{"formula": "Cl occupying the oxygen site in amorphous 5:1:3 In-Ga-Zn oxide", "case": "at an O site originally bonded to Zn at 2.10 Å, In at 2.10 Å, In at 2.12 Å, In at 2.33 Å", "xc": "HSE", "remark": "a learned potential made the glass; not checked against measurements; one site in one model; includes a lasting rearrangement of the glass", "incorporation energy of ½Cl2 into the O vacancy (initial charge 0, final charge +1, Fermi energy at the CBM, negative if exothermic) [eV]": -2.04, "incorporation energy of ½Cl2 into the O vacancy (initial charge +2, final charge +1, Fermi energy at the CBM, negative if exothermic) [eV]": -1.60}